{"compound": "MoPtSe2Te2", "space_group": "Cm", "method": "rev-vdW-DF2", "mean atomic volume [Å³ per atom]": 22.9}
{"compound": "Co2FeAl", "space_group": "#225", "system": "+1.6% (110) biaxial strain", "method": "PET-OMat-S (machine-learned potential)", "mean atomic volume [Å³ per atom]": 11.8}
{"compound": "Li7NbO6", "space_group": "#146", "system": "-1% (11-20) biaxial strain", "method": "PBEsol", "mean atomic volume [Å³ per atom]": 9.0}
{"compound": "C10H6Br2AuI4N2", "space_group": "#2", "method": "r²SCAN+D3(BJ)", "mean atomic volume [Å³ per atom]": 18.2}